C18H22CuN4O8S2 in P-1 / r2SCAN+rVV10 / formation enthalpy -0.36 eV per atom
CoRuZnGe in F-43m, No. 216 / r2SCAN meta-GGA / formation enthalpy -0.10 eV per atom
ordered LaZnIn₀.₅Ga₀.₅ in P3m1, No. 156 / r2SCAN meta-GGA / formation enthalpy -0.60 eV per atom
La₃MgIr₈ in R3m, No. 160 / r2SCAN meta-GGA / formation enthalpy -0.63 eV per atom
K₂ZrTeO₆ in Fm-3m, No. 225 / r2SCAN meta-GGA / formation enthalpy -2.27 eV per atom
Ag₅TeO₆ in C2/m, No. 12 / r2SCAN meta-GGA / formation enthalpy -0.48 eV per atom
PbSe₂O₅ in P2₁/c, No. 14 / r2SCAN meta-GGA / formation enthalpy -0.98 eV per atom
LaScB₁₂ in P4/mmm, No. 123 / r2SCAN meta-GGA / formation enthalpy -0.43 eV per atom
WPO5 in P212121 / r2SCAN+U / formation enthalpy -2.31 eV per atom
Y₄Cu₂AuSb₈ in I-42m, No. 121 / r2SCAN meta-GGA / formation enthalpy -0.73 eV per atom
KBe2GaCl6 in C2/c / r2SCAN+rVV10 / formation enthalpy -1.63 eV per atom
Fe2Pd7Pt2 in P-1 / r2SCAN meta-GGA / formation enthalpy -0.16 eV per atom
C₁₆H₂₄Mn₂N₂O₁₀ in P-1, No. 2 / r2SCAN+rVV10 / formation enthalpy -0.57 eV per atom
Zr₅Pd in P4/mmm, No. 123 / r2SCAN meta-GGA / formation enthalpy -0.21 eV per atom
C₁₇H₁₂O₅ in P2₁, No. 4 / r2SCAN+rVV10 / formation enthalpy -0.20 eV per atom
Hf₂ZrNiCu₂Ga₃ in Amm2, No. 38 / r2SCAN meta-GGA / formation enthalpy -0.54 eV per atom
Ru₂P in P-62m, No. 189 / r2SCAN meta-GGA / formation enthalpy -0.40 eV per atom
Rb2(SH)I in P21/m / r2SCAN+rVV10 / formation enthalpy -1.23 eV per atom
Sc2FeCuC in P4/mmm / r2SCAN meta-GGA / formation enthalpy -0.33 eV per atom
Mg₄Cu₃Au in P4/mmm, No. 123 / r2SCAN meta-GGA / formation enthalpy -0.20 eV per atom
Ca₂IrZn₃ in P6₃/mmc, No. 194 / r2SCAN meta-GGA / formation enthalpy -0.44 eV per atom
C₁₆H₁₂CoO₆ in P2₁/c, No. 14 / r2SCAN+rVV10 / formation enthalpy -0.33 eV per atom
MgPd₆Ag₃ in P2₁/m, No. 11 / r2SCAN meta-GGA / formation enthalpy -0.21 eV per atom
K5CoO2Te in P4/mmm / r2SCAN+rVV10 / formation enthalpy -1.26 eV per atom
Cu₆InO₈Cl in Fm-3m, No. 225 / r2SCAN meta-GGA / formation enthalpy -0.97 eV per atom
LiNiTc₂O₈ in P-3m1, No. 164 / r2SCAN+U / formation enthalpy -1.59 eV per atom
ErIr3B2 in P6/mmm / r2SCAN meta-GGA / formation enthalpy -0.77 eV per atom
BaCu₂ZrSe₄ in I222, No. 23 / r2SCAN+rVV10 / formation enthalpy -1.16 eV per atom
HfCr₂CP in Cmcm, No. 63 / r2SCAN meta-GGA / formation enthalpy -0.55 eV per atom
Ti₂RhPt in P4/mmm, No. 123 / r2SCAN meta-GGA / formation enthalpy -0.89 eV per atom
Co₄Be₃B in P4/mmm, No. 123 / r2SCAN meta-GGA / formation enthalpy -0.19 eV per atom
ordered Ba₀.₅Sr₀.₅SbAs in Pm, No. 6 / r2SCAN+rVV10 / formation enthalpy -0.92 eV per atom